With HSE06 hybrid DFT, we obtain for vacancy-compensated K-doped Pca2₁ ZrO<sub>2</sub>, K on 6.25% of cation sites and vacancies on 4.69% of O sites (σ = 0, Zr<sub>30</sub>K<sub>2</sub>O<sub>61</sub> SQS (one configuration), monodomain, direction 1 = longest axis, direction 3 = +P defined from the fluorite structure) (remark: not checked against measurements; a more distorted form of the stress-free polar phase is lower) a piezoelectric stress coefficient e<sub>33</sub> of -0.99 C/m2, a piezoelectric stress coefficient e<sub>31</sub> of -1.53 C/m2, a piezoelectric stress coefficient e<sub>32</sub> of -1.83 C/m2, a piezoelectric stress coefficient e<sub>15</sub> of -0.29 C/m2 and a piezoelectric stress coefficient e<sub>24</sub> of 0.44 C/m2.
Calculations on the attack of HCl(aq) that breaks the Si–N bond of SiF<sub>3</sub>-N(SiH<sub>3</sub>)<sub>2</sub> (a cluster representing silicon nitride) (reactants plus 3 explicit H2O, preformed etchant complex conc. 1 M, associative mechanism) with ωB97M-V/C-PCM//B3LYP-D4 (remark: this method missed its lab check; the change with temperature is unreliable; ωB97M-V's Si-N barriers are far below those from measured etch rates) yield a common logarithm of the transition-state theory (TST) rate per bond per second with 1 molar pre-associated etchant at 80 °C of 1.6.
With a collision-limit estimate on PBE0-D3(BJ) with Lindemann falloff, we obtain for the gas-phase reaction CH2CHCHCCH2 → CH2CHCHCCH + H (remark: not checked against measurements) a log10 of the upper limit to the rate constant in s⁻¹ at 300 °C in 100 Pa of N<sub>2</sub> of -14.2.
With r2SCAN meta-GGA, we obtain for an O atom (neighbours Ga at 1.85 Å (which has 4 O), Ga at 1.96 Å (4 O), In at 2.11 Å (6 O); 3.69 Å from the defect) at interstitial H (charge -1; as H on metal; nearest metals Zn at 1.6 Å, Ga at 1.8 Å, In at 3.1 Å, Ga at 3.2 Å and Ga at 3.2 Å) in a-In–Ga–Zn–O with cation ratio In:Ga:Zn = 1:2:1 (remark: such values missed their lab check; a learned potential made the glass; usually not the lowest form at this charge) a C_Q (e²qQ/h) of ¹⁷O of 4.87 MHz and a η (EFG) of 0.51.